Relaxed structures from a DFT study of a Si vacancy near the interface of SiO2 on 4H-SiC(11-20)

They can include metastable forms and reference structures, such as a clean host or a free molecule. Learned potentials proposed many of the starting structures, and made any amorphous part.

A periodic cell (C80H4O57Si105, charge +2), relaxed in r2SCAN:
246
Lattice="10.6618 0 0 0 10.0772 0 0.455 0.5969 26.1351" pbc="T T T"
C 8.097 2.114 0.52
Si 2.797 0.159 0.61
C 2.819 2.079 0.58
C 6.412 9.519 0.608
Si 8.112 0.214 0.703
Si 4.564 5.19 0.708
C 4.545 7.079 0.658
C 10.044 7.222 0.741
Si 6.335 7.625 0.652
Si 1.014 2.633 0.756
Si 6.324 2.724 0.756
C 0.925 4.53 0.777
C 6.329 4.596 0.81
Si 9.914 5.354 0.776
C 1.081 9.514 0.754
Si 1.169 7.67 0.88
Si 5.441 0.149 2.15
Si 9.014 2.729 2.123
Si 0.118 0.173 2.214
Si 3.69 2.668 2.17
C 3.675 4.551 2.235
C 7.262 7.108 2.223
Si 3.711 7.713 2.239
Si 9.039 7.772 2.224
C 3.668 9.616 2.194
C 9.006 9.659 2.229
C 5.455 2.037 2.254
C 0.112 2.056 2.259
C 9.018 4.62 2.27
Si 1.903 5.163 2.278
Si 7.241 5.224 2.294
C 1.975 7.033 2.372
Si 2.793 0.166 3.736
Si 8.121 0.194 3.75
C 2.785 2.058 3.737
C 8.126 2.088 3.723
C 6.351 9.613 3.727
Si 1.004 2.679 3.782
Si 6.344 2.678 3.768
C 1.005 4.561 3.819
C 6.336 4.569 3.812
Si 4.564 5.198 3.766
Si 9.901 5.214 3.797
C 4.603 7.097 3.775
C 9.906 7.115 3.789
Si 1.027 7.72 3.814
Si 6.37 7.731 3.754
C 1.02 9.609 3.766
Si 0.129 0.168 5.301
Si 5.457 0.158 5.274
C 0.119 2.059 5.328
C 5.453 2.051 5.313
Si 3.672 2.677 5.277
Si 9.009 2.69 5.282
C 3.669 4.568 5.311
C 9.006 4.579 5.343
Si 1.896 5.205 5.329
Si 7.236 5.208 5.315
C 7.247 7.1 5.32
Si 3.69 7.723 5.294
Si 9.019 7.737 5.31
C 3.682 9.609 5.295
C 9.008 9.625 5.306
C 1.913 7.098 5.352
Si 2.795 0.161 6.829
Si 8.127 0.171 6.836
C 2.782 2.056 6.832
C 8.118 2.067 6.846
Si 6.341 2.665 6.832
Si 4.551 5.204 6.826
C 4.58 7.094 6.843
Si 6.347 7.721 6.836
C 6.352 9.606 6.842
Si 1.004 2.684 6.856
C 1.002 4.576 6.885
C 6.323 4.557 6.863
Si 9.892 5.219 6.859
C 9.908 7.11 6.867
Si 1.029 7.732 6.865
C 1.016 9.618 6.859
Si 7.234 5.205 8.328
C 5.443 2.048 8.385
C 10.778 2.074 8.416
Si 3.655 2.671 8.361
Si 9.007 2.687 8.382
C 3.669 4.561 8.374
C 8.983 4.576 8.438
Si 1.88 5.218 8.41
C 1.926 7.109 8.411
C 7.252 7.075 8.406
Si 3.704 7.72 8.367
Si 9.036 7.739 8.394
C 3.687 9.608 8.391
C 9.008 9.629 8.394
Si 5.466 10.205 8.384
Si 10.793 10.257 8.392
C 2.78 2.076 9.909
C 8.101 2.109 9.94
Si 6.316 2.629 9.901
Si 4.549 5.191 9.876
C 4.624 7.068 9.911
C 9.937 7.135 9.931
Si 1.052 7.755 9.938
C 1.015 9.646 9.946
Si 8.127 10.244 9.934
Si 2.795 10.257 9.922
Si 0.996 2.707 9.957
C 0.988 4.599 9.974
Si 9.863 5.263 9.958
Si 6.398 7.652 9.953
C 6.37 9.569 9.953
Si 3.672 2.693 11.431
C 3.753 4.574 11.444
Si 3.73 7.734 11.44
C 5.467 2.113 11.478
C 10.742 2.136 11.524
Si 8.959 2.747 11.5
C 8.832 4.705 11.513
Si 1.947 5.243 11.471
C 7.361 6.892 11.545
C 1.956 7.131 11.467
Si 9.097 7.735 11.483
C 3.701 9.628 11.458
C 9.005 9.626 11.473
Si 5.468 10.253 11.465
Si 10.783 10.288 11.488
C 7.515 5.383 11.845
C 6.566 4.71 12.83
C 2.747 2.065 12.905
C 4.678 7.083 12.908
C 8.113 2.068 13.023
Si 6.403 2.761 13.01
C 1.109 4.649 13.039
Si 4.685 5.225 12.96
Si 9.989 5.292 13.028
C 9.998 7.155 13.033
Si 6.414 7.741 12.994
Si 1.116 7.785 13.03
C 6.342 9.638 12.986
C 1.019 9.659 13.016
Si 8.111 10.247 13.015
Si 2.785 10.264 13.001
Si 1.028 2.751 13.073
Si 3.602 2.636 14.415
Si 3.891 7.725 14.422
C 5.397 2.103 14.531
Si 9.009 2.757 14.478
C 3.801 4.536 14.54
C 9.093 4.643 14.505
Si 7.379 5.368 14.517
C 2.114 7.246 14.541
C 7.304 7.207 14.541
C 3.75 9.568 14.493
C 9.021 9.599 14.495
Si 10.733 10.254 14.537
C 10.752 2.07 14.608
Si 2.048 5.37 14.596
Si 9.068 7.749 14.572
Si 5.483 10.262 14.581
H 8.532 9.978 15.402
H 2.901 2.139 15.613
O 4.801 7.296 15.739
O 6.465 4.962 15.776
O 1.028 5.071 15.822
O 3.1 9.508 15.82
O 6.23 9.517 15.839
O 5.459 2.691 15.874
O 9.759 6.948 15.87
O 0.599 9.495 15.876
O 8.478 2.381 15.989
O 0.368 2.461 16.01
Si 5.005 4.291 15.992
Si 10.087 5.34 15.957
Si 6.324 7.873 16.015
Si 1.821 8.437 15.996
Si 9.718 2.823 16.984
O 9.659 4.45 17.243
O 4.394 4.649 17.416
O 6.975 7.501 17.441
O 1.682 7.613 17.356
O 9.702 2.068 18.364
Si 7.186 8.134 18.949
Si 4.563 4.285 18.991
Si 1.746 7.796 18.971
O 8.627 8.885 18.98
O 5.87 9.058 19.139
O 3.973 2.826 19.246
O 3.324 8.044 19.218
O 6.131 4.303 19.346
O 0.642 8.92 19.353
O 3.736 10.442 19.607
O 1.411 6.466 19.835
Si 9.328 2.11 19.943
O 3.765 5.338 19.888
Si 4.423 9.032 19.863
Si 9.852 9.209 20.019
Si 3.301 1.752 20.226
O 1.706 1.984 20.235
O 7.773 2.441 20.154
O 7.213 7.082 20.16
O 9.708 0.66 20.489
Si 6.884 3.687 20.648
O 10.178 3.215 20.748
Si 2.481 5.701 20.799
Si 1.006 2.973 21.309
O 7.752 4.857 21.325
O 1.778 4.387 21.398
O 9.731 8.385 21.392
O 4.617 8.65 21.417
Si 7.186 6.337 21.601
O 5.811 3.246 21.747
O 3.717 1.802 21.782
O 3.027 6.617 22.021
O 5.665 6.348 22.165
Si 4.423 7.365 22.384
Si 4.999 2.208 22.658
O 1.022 2.291 22.788
O 8.12 6.983 22.752
Si 8.992 8.34 22.821
O 5.893 0.917 22.978
O 7.99 9.565 23.132
Si 7.184 0.651 23.91
O 8.072 2.014 23.928
O 4.422 7.886 23.911
O 4.534 2.897 24.033
O 10.037 3.767 24.045
O 10.137 8.269 23.97
Si 0.854 3.124 24.159
O 2.214 4.02 24.347
O 7.582 4.553 24.433
Si 8.639 3.296 24.731
Si 3.635 3.666 25.11
Si 3.96 8.348 25.371
Si 10.302 8.976 25.4
O 6.47 10.464 25.377
O 4.311 5.094 25.529
Si 7.762 5.791 25.493
O 7.445 7.416 25.466
O 0.972 9.947 25.529
O 3.869 9.987 25.481
O 9.152 10.111 25.529
O 0.751 2.444 25.635
H 6.003 2.871 25.737
O 9.37 5.645 25.681
O 2.474 7.736 25.707
H 1.906 5.525 26.041

A periodic cell (C80H4O57Si105, charge +4), relaxed in r2SCAN:
246
Lattice="10.6618 0 0 0 10.0772 0 0.455 0.5969 26.1351" pbc="T T T"
C 8.09 2.131 0.523
Si 2.81 0.192 0.597
C 2.817 2.103 0.58
C 6.405 9.529 0.585
Si 8.129 0.244 0.71
Si 1.01 2.646 0.741
Si 4.559 5.202 0.705
C 4.538 7.093 0.654
C 10.035 7.231 0.746
Si 6.333 7.619 0.654
C 1.069 9.542 0.73
Si 6.317 2.74 0.754
C 0.922 4.545 0.78
C 6.325 4.61 0.816
Si 9.905 5.354 0.776
Si 1.157 7.65 0.886
Si 9.006 2.735 2.129
Si 0.108 0.178 2.246
Si 5.446 0.173 2.163
Si 3.684 2.686 2.174
C 3.677 4.572 2.247
C 7.261 7.119 2.233
Si 3.719 7.726 2.239
Si 9.034 7.777 2.242
C 3.666 9.629 2.186
C 9.003 9.669 2.239
C 0.113 2.064 2.254
C 5.453 2.056 2.264
C 9.019 4.629 2.272
Si 1.897 5.171 2.282
Si 7.232 5.229 2.308
C 1.978 7.054 2.38
C 2.791 2.072 3.747
C 8.127 2.097 3.726
C 6.348 9.625 3.728
Si 2.805 0.183 3.752
Si 8.118 0.208 3.768
Si 1.01 2.69 3.788
Si 6.342 2.696 3.785
C 1.011 4.572 3.826
C 6.344 4.584 3.837
Si 4.567 5.212 3.787
Si 9.9 5.22 3.807
C 4.602 7.11 3.782
C 9.908 7.122 3.792
Si 1.03 7.726 3.835
Si 6.369 7.739 3.775
C 1.027 9.617 3.765
Si 0.13 0.18 5.317
Si 5.458 0.178 5.293
C 0.125 2.067 5.33
C 5.461 2.07 5.331
Si 3.682 2.696 5.296
Si 9.013 2.703 5.289
C 3.689 4.583 5.338
C 9.015 4.587 5.344
Si 1.913 5.211 5.346
C 7.246 7.113 5.34
Si 3.694 7.732 5.313
Si 9.02 7.74 5.327
C 3.686 9.621 5.301
C 9.01 9.63 5.305
Si 7.237 5.217 5.363
C 1.918 7.105 5.361
Si 2.795 0.176 6.843
Si 8.123 0.18 6.845
C 2.796 2.07 6.846
C 8.121 2.069 6.843
C 6.347 9.623 6.848
Si 1.019 2.695 6.863
Si 6.348 2.699 6.863
C 1.03 4.581 6.89
C 6.35 4.587 6.931
Si 4.573 5.213 6.877
Si 9.915 5.216 6.863
C 4.576 7.107 6.861
C 9.909 7.111 6.872
Si 1.026 7.733 6.877
Si 6.343 7.736 6.863
C 1.019 9.621 6.857
C 5.455 2.085 8.415
C 10.78 2.068 8.409
Si 3.669 2.697 8.387
Si 9.013 2.69 8.376
C 3.708 4.583 8.438
C 9.02 4.575 8.389
Si 1.901 5.214 8.432
C 1.906 7.109 8.426
C 7.251 7.102 8.444
Si 3.687 7.732 8.383
Si 9.021 7.741 8.394
C 3.681 9.619 8.392
C 9.01 9.622 8.388
Si 5.448 10.259 8.378
Si 10.787 10.255 8.393
Si 7.271 5.204 8.461
C 2.767 2.063 9.912
C 8.114 2.059 9.925
Si 9.834 5.205 9.932
C 4.608 7.093 9.929
Si 6.326 7.794 9.895
C 0.997 9.627 9.943
C 6.342 9.643 9.936
Si 2.777 10.249 9.926
Si 8.124 10.253 9.916
Si 6.346 2.648 9.961
Si 0.992 2.7 9.951
C 0.968 4.585 9.971
Si 4.608 5.198 9.987
C 9.863 7.104 9.955
Si 1.017 7.738 9.955
C 6.477 4.603 10.144
Si 3.64 2.68 11.438
C 8.775 4.609 11.448
Si 3.694 7.722 11.436
C 5.425 2.067 11.491
C 10.747 2.103 11.521
Si 8.966 2.656 11.471
C 3.668 4.56 11.462
C 7.245 4.729 11.452
Si 1.9 5.214 11.48
C 1.925 7.106 11.465
Si 9.074 7.799 11.491
C 3.67 9.606 11.465
C 8.99 9.647 11.468
Si 5.422 10.261 11.468
Si 10.781 10.27 11.486
C 6.503 4.605 12.767
C 2.719 2.034 12.918
Si 4.634 5.154 12.94
C 4.703 7.036 12.861
Si 6.413 7.79 12.921
C 8.079 2.046 13.015
Si 6.335 2.663 13.02
C 1.035 4.624 13.026
Si 9.888 5.225 12.968
C 9.929 7.113 12.996
Si 1.08 7.75 13.012
C 0.989 9.624 13.013
C 6.313 9.652 12.981
Si 2.757 10.234 13.005
Si 8.09 10.238 13.021
Si 0.998 2.733 13.075
Si 3.548 2.608 14.436
Si 7.343 5.297 14.377
C 7.288 7.154 14.431
Si 3.893 7.67 14.394
Si 8.976 2.731 14.473
C 3.752 4.5 14.538
C 9.052 4.605 14.48
C 2.099 7.208 14.511
Si 9.038 7.709 14.549
C 3.726 9.526 14.493
C 8.994 9.563 14.49
Si 10.711 10.218 14.538
C 10.72 2.036 14.608
C 5.356 2.053 14.592
Si 1.992 5.331 14.578
Si 5.467 10.212 14.599
H 8.513 9.934 15.405
H 2.858 2.109 15.639
O 6.422 4.937 15.655
O 4.788 7.233 15.712
O 0.976 5.049 15.807
O 9.719 6.921 15.846
O 6.227 9.441 15.822
O 3.097 9.451 15.811
O 5.445 2.67 15.883
Si 10.032 5.311 15.936
O 0.594 9.455 15.862
O 8.441 2.344 15.977
O 0.328 2.432 15.998
Si 4.977 4.292 15.975
Si 6.317 7.794 15.973
Si 1.807 8.388 15.99
Si 9.674 2.798 16.98
O 9.604 4.424 17.221
O 1.667 7.561 17.342
O 4.416 4.658 17.41
O 6.994 7.42 17.385
O 9.674 2.043 18.356
Si 7.184 8.065 18.905
O 8.612 8.835 18.947
Si 4.563 4.299 18.993
Si 1.723 7.776 18.959
O 5.856 8.97 19.072
O 3.287 8.077 19.199
O 3.921 2.864 19.251
O 6.13 4.282 19.35
O 0.613 8.896 19.321
O 3.832 10.469 19.588
O 1.407 6.452 19.837
Si 4.429 9.017 19.831
Si 9.316 2.085 19.939
O 3.789 5.381 19.876
Si 9.827 9.181 19.989
O 7.214 7.038 20.142
Si 3.305 1.742 20.213
O 1.701 1.916 20.236
O 7.766 2.421 20.17
O 9.677 0.626 20.472
O 10.184 3.183 20.736
Si 6.883 3.672 20.652
Si 2.487 5.689 20.788
Si 1.016 2.942 21.283
O 7.75 4.835 21.344
O 1.809 4.347 21.359
O 9.718 8.368 21.377
O 4.622 8.629 21.388
Si 7.184 6.319 21.594
O 3.701 1.798 21.781
O 5.808 3.236 21.756
O 3.023 6.598 22.026
O 5.667 6.34 22.175
Si 4.419 7.355 22.363
Si 4.979 2.206 22.65
O 1.021 2.292 22.785
O 8.11 6.977 22.755
Si 8.986 8.329 22.801
O 5.866 0.908 22.991
O 7.994 9.558 23.151
Si 7.173 0.653 23.883
O 8.061 2.01 23.94
O 4.41 7.896 23.897
O 4.524 2.893 24.038
O 10.03 3.777 24.044
O 10.133 8.271 23.967
Si 0.85 3.136 24.139
O 2.202 4.043 24.352
O 7.569 4.556 24.439
Si 8.631 3.305 24.713
Si 3.629 3.686 25.092
Si 3.957 8.36 25.35
Si 10.278 8.955 25.399
O 6.483 10.466 25.384
O 4.306 5.108 25.531
Si 7.759 5.801 25.484
O 7.45 7.428 25.472
O 3.862 10.001 25.476
O 9.179 10.133 25.549
O 0.75 2.453 25.625
O 0.966 9.963 25.564
H 5.998 2.872 25.738
O 9.366 5.66 25.678
O 2.461 7.765 25.706
H 1.9 5.536 26.038

A periodic cell (C80H4O57Si105, net moment 2 μB), relaxed in r2SCAN:
246
Lattice="10.6618 0 0 0 10.0772 0 0.455 0.5969 26.1351" pbc="T T T"
C 8.102 2.116 0.532
Si 2.802 0.155 0.622
C 2.82 2.079 0.59
C 6.416 9.52 0.62
Si 8.117 0.212 0.719
Si 4.569 5.188 0.73
C 4.549 7.077 0.66
C 10.046 7.221 0.745
Si 6.341 7.624 0.668
Si 1.015 2.631 0.77
Si 6.328 2.725 0.781
C 0.929 4.528 0.79
C 6.334 4.596 0.834
Si 9.918 5.351 0.805
C 1.083 9.512 0.759
Si 1.172 7.667 0.89
Si 9.018 2.729 2.149
Si 0.123 0.169 2.228
Si 5.445 0.15 2.169
Si 3.694 2.668 2.192
C 7.266 7.108 2.229
Si 9.043 7.77 2.241
C 3.671 9.616 2.197
C 9.01 9.657 2.235
C 5.46 2.039 2.269
C 0.117 2.053 2.265
C 3.682 4.551 2.251
C 9.025 4.62 2.294
Si 1.908 5.16 2.3
Si 7.246 5.224 2.33
Si 3.715 7.711 2.253
C 1.978 7.031 2.375
C 2.792 2.058 3.746
C 8.132 2.088 3.733
C 6.354 9.616 3.732
Si 2.798 0.165 3.751
Si 8.125 0.193 3.766
Si 1.01 2.677 3.801
Si 6.349 2.682 3.798
C 1.014 4.558 3.832
C 6.349 4.572 3.842
Si 4.575 5.198 3.796
Si 9.907 5.211 3.837
C 4.608 7.098 3.779
C 9.911 7.112 3.794
Si 1.032 7.716 3.829
Si 6.375 7.731 3.773
C 1.024 9.606 3.767
Si 0.129 0.163 5.312
Si 5.461 0.168 5.293
C 0.126 2.054 5.331
C 5.463 2.062 5.332
Si 3.683 2.681 5.301
Si 9.015 2.691 5.308
C 3.687 4.571 5.332
C 7.248 7.103 5.32
Si 3.696 7.721 5.312
Si 9.019 7.728 5.327
C 3.686 9.61 5.295
C 9.01 9.62 5.307
C 9.017 4.578 5.379
Si 1.909 5.198 5.354
Si 7.241 5.207 5.376
C 1.917 7.094 5.354
Si 2.794 0.164 6.838
Si 8.125 0.17 6.847
C 2.794 2.057 6.838
C 8.127 2.066 6.849
C 4.581 7.098 6.846
C 6.346 9.618 6.84
Si 1.014 2.677 6.871
Si 6.352 2.689 6.877
C 1.017 4.565 6.889
C 6.36 4.577 6.927
Si 4.581 5.203 6.872
Si 9.908 5.203 6.93
C 9.909 7.096 6.865
Si 1.022 7.719 6.874
Si 6.355 7.727 6.851
C 1.016 9.608 6.851
C 5.466 2.082 8.421
C 10.783 2.053 8.409
Si 3.681 2.681 8.381
Si 9.009 2.682 8.404
C 3.688 4.567 8.398
Si 1.907 5.195 8.416
C 1.909 7.091 8.401
C 7.247 7.104 8.384
Si 3.682 7.722 8.373
Si 9.021 7.715 8.394
C 3.68 9.611 8.376
C 9.01 9.603 8.38
Si 5.458 10.247 8.389
Si 10.783 10.236 8.391
C 9.023 4.568 8.515
Si 7.257 5.22 8.482
C 2.786 2.043 9.899
C 8.102 2.029 9.908
Si 1.016 2.666 9.95
Si 4.574 5.208 9.933
C 4.566 7.092 9.892
C 9.913 7.084 9.922
Si 1.02 7.712 9.932
Si 6.34 7.694 9.909
C 1.004 9.601 9.926
C 6.335 9.586 9.923
Si 2.781 10.232 9.914
Si 8.104 10.214 9.911
Si 6.354 2.722 9.976
C 1.044 4.549 9.96
C 6.391 4.658 10.089
Si 9.942 5.186 10.113
Si 9.016 2.633 11.416
Si 3.664 2.67 11.425
C 3.699 4.55 11.447
C 6.84 5.342 11.422
C 7.191 6.894 11.422
Si 3.691 7.713 11.421
Si 9.006 7.653 11.444
C 8.968 9.562 11.442
Si 5.434 10.241 11.445
C 10.784 2.034 11.503
C 5.435 2.054 11.473
Si 1.955 5.195 11.464
C 1.927 7.09 11.453
C 3.668 9.598 11.45
Si 10.766 10.21 11.468
C 6.418 4.668 12.771
Si 10.018 5.258 12.777
C 2.737 2.026 12.902
C 8.075 2.03 12.94
C 4.621 7.036 12.894
Si 6.357 7.708 12.924
Si 1.023 2.711 13.047
Si 6.349 2.739 12.966
C 1.114 4.606 13.017
Si 4.593 5.168 12.964
C 9.958 7.125 12.978
Si 1.074 7.739 12.999
C 0.997 9.607 13.005
C 6.299 9.603 12.96
Si 2.76 10.228 12.984
Si 8.068 10.206 12.964
C 9.054 4.608 14.279
Si 7.314 5.318 14.311
Si 3.579 2.589 14.417
Si 8.974 2.732 14.357
Si 3.853 7.681 14.397
C 8.982 9.56 14.449
C 5.38 2.064 14.524
C 2.071 7.2 14.524
C 7.263 7.164 14.459
Si 9.017 7.707 14.487
C 3.722 9.526 14.48
Si 10.692 10.212 14.499
C 10.712 2.029 14.56
C 3.74 4.489 14.564
Si 2.003 5.317 14.57
Si 5.459 10.224 14.552
H 8.489 9.93 15.356
H 2.881 2.066 15.607
O 6.471 4.909 15.646
O 4.772 7.249 15.72
O 0.951 5.027 15.775
Si 10.007 5.306 15.783
O 9.698 6.912 15.793
O 3.06 9.466 15.808
O 6.209 9.462 15.809
O 8.409 2.364 15.871
O 5.43 2.652 15.88
Si 5.017 4.266 15.941
Si 6.307 7.813 15.944
O 0.556 9.463 15.855
O 0.296 2.417 15.976
Si 1.777 8.399 15.952
Si 9.618 2.821 16.878
O 9.52 4.447 17.078
O 1.657 7.591 17.335
O 4.473 4.652 17.399
O 6.955 7.463 17.398
O 9.586 2.128 18.301
Si 1.733 7.788 18.934
Si 7.178 8.094 18.892
Si 4.593 4.299 18.965
O 8.615 8.857 18.952
O 5.87 9.022 19.123
O 3.303 8.067 19.204
O 3.975 2.854 19.255
O 0.631 8.909 19.333
O 6.149 4.301 19.375
O 3.786 10.463 19.596
O 1.417 6.465 19.822
Si 4.424 9.029 19.84
Si 9.312 2.131 19.89
O 3.788 5.363 19.852
Si 9.838 9.21 19.978
O 7.218 7.055 20.124
Si 3.322 1.76 20.22
O 1.723 1.96 20.235
O 7.769 2.434 20.216
O 9.714 0.674 20.403
O 10.197 3.218 20.689
Si 6.887 3.692 20.682
Si 2.5 5.702 20.766
Si 1.013 2.971 21.281
O 7.761 4.863 21.35
O 1.804 4.377 21.356
O 9.729 8.432 21.382
O 4.604 8.653 21.402
Si 7.194 6.351 21.582
O 3.729 1.804 21.782
O 5.808 3.27 21.783
O 3.038 6.606 22.004
O 5.674 6.368 22.155
Si 4.422 7.372 22.376
Si 4.998 2.213 22.674
O 8.125 7.013 22.724
O 1.012 2.317 22.773
Si 8.996 8.367 22.813
O 5.898 0.926 22.988
O 7.995 9.588 23.132
Si 7.189 0.665 23.927
O 8.072 2.03 23.94
O 4.409 7.892 23.904
O 4.523 2.888 24.05
O 10.136 8.284 23.966
O 10.037 3.774 24.052
Si 0.857 3.137 24.159
O 2.222 4.027 24.343
O 7.589 4.564 24.449
Si 8.643 3.305 24.757
Si 3.633 3.666 25.131
Si 3.962 8.346 25.378
Si 10.301 8.976 25.41
O 6.473 10.466 25.385
O 4.319 5.092 25.541
Si 7.766 5.791 25.524
O 7.451 7.414 25.474
O 0.969 9.949 25.531
O 3.87 9.985 25.483
O 9.15 10.113 25.532
O 0.762 2.451 25.63
O 9.375 5.638 25.705
O 2.474 7.737 25.706
H 6.012 2.883 25.752
H 1.908 5.527 26.055

A periodic cell (C80H4O57Si105, net moment 2 μB), relaxed in r2SCAN:
246
Lattice="10.6618 0 0 0 10.0772 0 0.455 0.5969 26.1351" pbc="T T T"
C 8.091 2.111 0.522
Si 2.793 0.153 0.618
C 2.813 2.076 0.579
C 6.407 9.516 0.613
Si 8.107 0.209 0.713
Si 4.557 5.186 0.716
C 4.539 7.075 0.657
C 10.037 7.218 0.742
Si 6.331 7.62 0.661
Si 1.007 2.63 0.765
Si 6.317 2.721 0.766
C 0.917 4.526 0.779
C 6.322 4.593 0.814
Si 9.906 5.349 0.789
C 1.075 9.511 0.757
Si 1.163 7.666 0.887
Si 9.007 2.726 2.139
Si 5.436 0.145 2.161
Si 0.114 0.168 2.225
Si 3.683 2.664 2.18
C 3.668 4.548 2.233
C 7.256 7.103 2.221
Si 3.706 7.709 2.248
Si 9.033 7.767 2.236
C 3.663 9.613 2.193
C 9.001 9.655 2.23
C 5.448 2.034 2.254
C 0.106 2.052 2.259
C 9.01 4.617 2.274
Si 1.894 5.158 2.289
Si 7.232 5.219 2.309
C 1.969 7.029 2.372
Si 2.789 0.162 3.746
C 2.778 2.054 3.734
C 8.12 2.084 3.723
C 6.346 9.61 3.725
Si 8.116 0.191 3.761
Si 0.996 2.676 3.794
Si 6.336 2.677 3.781
C 0.994 4.557 3.82
C 6.329 4.567 3.815
Si 4.556 5.194 3.775
Si 9.89 5.209 3.815
C 4.598 7.094 3.772
C 9.901 7.111 3.788
Si 1.022 7.716 3.825
Si 6.367 7.725 3.766
C 1.015 9.605 3.765
Si 0.124 0.164 5.312
Si 5.453 0.159 5.286
C 0.113 2.056 5.328
C 5.447 2.051 5.311
Si 3.667 2.676 5.286
Si 9.001 2.688 5.299
C 3.654 4.567 5.302
C 8.996 4.575 5.346
Si 1.88 5.2 5.344
Si 7.222 5.199 5.343
C 1.908 7.095 5.35
C 7.242 7.094 5.313
Si 3.688 7.719 5.307
Si 9.011 7.729 5.322
C 3.678 9.607 5.291
C 9.004 9.621 5.304
Si 2.793 0.163 6.837
Si 8.122 0.169 6.848
C 2.778 2.057 6.829
C 8.113 2.064 6.846
Si 4.548 5.196 6.827
C 4.578 7.091 6.836
Si 6.353 7.72 6.846
C 6.349 9.603 6.831
Si 0.999 2.687 6.867
Si 6.332 2.669 6.852
C 0.983 4.575 6.89
C 6.313 4.557 6.862
Si 9.853 5.211 6.895
C 9.903 7.104 6.862
Si 1.021 7.724 6.874
C 1.013 9.614 6.855
C 5.444 2.019 8.378
C 10.775 2.078 8.414
Si 3.675 2.673 8.364
Si 8.99 2.696 8.403
C 3.68 4.561 8.363
Si 1.896 5.209 8.415
Si 7.084 5.219 8.447
C 1.923 7.103 8.402
C 7.253 7.107 8.382
Si 3.701 7.72 8.374
Si 9.024 7.734 8.395
C 3.684 9.604 8.379
C 9.015 9.623 8.388
Si 5.467 10.205 8.387
Si 10.789 10.258 8.397
C 8.921 4.584 8.455
Si 4.715 5.211 9.799
C 2.791 2.071 9.902
C 8.121 2.066 9.942
Si 6.332 2.649 9.913
C 4.614 7.103 9.893
C 9.935 7.125 9.926
Si 1.047 7.743 9.934
Si 6.403 7.66 9.948
C 1.021 9.639 9.938
C 6.376 9.576 9.945
Si 8.136 10.24 9.936
Si 2.803 10.252 9.92
Si 1.01 2.707 9.956
C 1 4.593 9.963
Si 9.853 5.241 9.962
Si 3.711 2.699 11.414
C 3.815 4.58 11.389
Si 1.995 5.231 11.446
Si 3.74 7.729 11.42
C 5.476 2.067 11.488
C 10.763 2.128 11.52
Si 8.976 2.753 11.479
C 8.9 4.687 11.524
C 7.362 6.923 11.518
C 1.966 7.122 11.454
Si 9.089 7.727 11.485
C 3.707 9.619 11.452
C 9.023 9.618 11.469
Si 5.478 10.248 11.464
Si 10.791 10.285 11.481
C 7.523 5.375 11.821
C 2.771 2.067 12.895
C 6.567 4.689 12.883
Si 4.721 5.205 12.927
C 4.7 7.072 12.888
C 8.125 2.066 13.011
Si 6.406 2.762 12.994
C 1.153 4.647 13.03
Si 10.005 5.266 12.988
C 10.013 7.141 13.024
Si 6.446 7.734 12.97
Si 1.123 7.773 13.011
C 6.357 9.628 12.984
C 1.036 9.652 13.007
Si 8.123 10.245 13
Si 2.803 10.263 12.985
Si 1.055 2.754 13.059
Si 3.626 2.636 14.402
Si 3.913 7.713 14.39
C 5.417 2.094 14.527
Si 9.024 2.759 14.454
C 3.828 4.534 14.53
C 9.117 4.636 14.496
Si 7.375 5.339 14.486
C 2.133 7.24 14.525
C 7.323 7.191 14.529
Si 9.082 7.733 14.549
C 3.77 9.56 14.478
C 9.036 9.589 14.483
Si 10.746 10.247 14.518
C 10.769 2.063 14.593
Si 2.074 5.358 14.572
Si 5.502 10.257 14.563
H 8.548 9.968 15.389
H 2.927 2.143 15.604
O 4.811 7.292 15.727
O 6.502 4.994 15.822
O 1.052 5.072 15.809
O 3.115 9.507 15.808
O 6.242 9.507 15.833
O 5.502 2.702 15.867
Si 10.105 5.336 15.924
O 9.778 6.946 15.864
O 0.616 9.493 15.866
O 0.39 2.449 16.003
O 8.499 2.378 15.978
Si 5.046 4.302 15.965
Si 6.341 7.859 15.978
Si 1.839 8.434 15.96
Si 9.739 2.83 16.954
O 9.694 4.452 17.234
O 1.704 7.63 17.345
O 4.407 4.636 17.4
O 6.967 7.511 17.437
O 9.71 2.081 18.35
Si 1.754 7.799 18.947
Si 7.185 8.139 18.928
Si 4.574 4.283 18.962
O 8.628 8.89 18.984
O 4.002 2.818 19.247
O 3.331 8.037 19.235
O 5.877 9.073 19.156
O 6.136 4.31 19.351
O 0.651 8.92 19.356
O 3.723 10.438 19.615
O 1.416 6.468 19.817
Si 9.337 2.121 19.919
O 3.767 5.322 19.875
Si 4.426 9.034 19.864
Si 9.858 9.218 20.01
O 7.212 7.089 20.149
Si 3.31 1.758 20.222
O 1.718 2.002 20.234
O 7.782 2.447 20.157
O 9.719 0.672 20.474
Si 6.89 3.692 20.645
O 10.182 3.223 20.74
Si 2.486 5.705 20.777
Si 1.008 2.986 21.304
O 7.754 4.865 21.323
O 1.775 4.402 21.396
O 9.739 8.406 21.393
O 4.619 8.661 21.424
Si 7.187 6.348 21.588
O 3.726 1.807 21.78
O 5.824 3.248 21.752
O 3.034 6.62 22.003
O 5.668 6.357 22.16
Si 4.423 7.371 22.382
Si 5.003 2.214 22.661
O 8.122 6.995 22.736
O 1.021 2.303 22.783
Si 8.993 8.351 22.819
O 5.894 0.923 22.983
O 7.988 9.574 23.128
Si 7.185 0.656 23.92
O 8.071 2.02 23.929
O 4.409 7.883 23.911
O 4.528 2.904 24.031
O 10.033 3.766 24.045
O 10.132 8.274 23.971
Si 0.852 3.129 24.161
O 2.214 4.022 24.343
O 7.583 4.556 24.434
Si 8.636 3.298 24.746
Si 3.63 3.664 25.119
Si 3.954 8.344 25.379
Si 10.294 8.974 25.41
O 6.467 10.463 25.378
O 4.308 5.093 25.528
Si 7.756 5.788 25.506
O 7.439 7.412 25.465
O 0.96 9.948 25.53
O 3.861 9.984 25.479
O 9.141 10.109 25.528
O 0.751 2.445 25.631
H 6.003 2.877 25.737
O 9.365 5.642 25.686
O 2.464 7.737 25.704
H 1.898 5.523 26.045
